Crystal	Space group	System	Theory	Remark	Result
amorphous Ga₂O₃	-	Ga atom (bonded to 4 O; 3.39 Å from the defect) (the higher in coupling of 2 such) at interstitial H (charge -1; as a hydroxyl; nearest metals Ga at 2.4 Å, Ga at 2.6 Å, Ga at 3.0 Å, Ga at 3.4 Å and Ga at 3.4 Å)	HSE06 on r²SCAN geometries	such values missed their lab check; a learned potential made the glass; metals trap two of the electrons; includes a lasting rearrangement of the glass	⁷¹Ga quadrupolar coupling constant C_Q -15.4 MHz
a-InGaZnO₄ with 6.9 surface OH sites per nm²	-	band of the rock of CH3 bonded to C (the 2nd highest in wavenumber of 3 such; one mode per cell) at the reacting site after the step O-AlMe(OiPr)* + H2O → O-Al(OH)(OiPr)* + CH4 (earlier: AlMe2(OiPr) monomer binds at O-H and loses Me as CH4), supercell cross-section 1.2 nm²	r²SCAN+rVV10	one small patch, and a learned potential made the glass; the product may have lower forms	band composition (share of the assigned motion) 77 %
Al	Fm-3m	adsorbed atomic H on the (111) surface, unreconstructed, with the B step (close-packed, with a triangular microfacet), on the vicinal (332) surface with terraces 13.1 Å wide, one H per 8.5 Å of step, with H in the terrace's middle, in an hcp hollow, bonded to 3 Al of the terrace	DFT-PBEsol	converged only to about 0.04 eV	WF shift vs. the pristine surface 0.00 eV
germanium (100) surface in the 2×1 reconstruction with one hydrogen atom bonded to each dimer atom	-	surface Ge atom (bonded to 3 Ge, and to N of the adsorbate; 0.1 Å above the adsorbate-free surface's top heavy atom) beside the adsorbed product of the step Ge-H* + SiH3(NiPr2) → Ge-NiPr2* + SiH4, coverage = 0.78/nm2	r²SCAN ΔSCF on r²SCAN+rVV10 geometries	a 3p hole stands in for the 3d one; the product may have lower forms	EB(Ge 3d5/2) (adsorbate-free surface E_vac = 0, calibrated to one experimental line) 33.98 eV; ΔBE(Ge 3d5/2) vs. the substrate peak 0.33 eV; Ge 3d5/2 CLS in the initial-state approximation, relative to the substrate peak 0.13 eV; Ge 3d5/2 core-level shift from the substrate line (final-state part only) 0.20 eV